First-principles data

Formula	Symmetry	Functional	Remark	Calculated bandgap [eV]
M'-LuTaO₄	-	LMBJ	-	5.53
Ag₂CdSiSeTe₃	Cm, monoclinic	LDA	doubtful: the gap is so narrow that the bands may be crossed or inverted	0.12
ilmenite-type ZnSiO₃	R3̄, rhombohedral	HSE06	-	5.89
Cu2HgGeSe3Te	Amm2	mBJ	-	0.00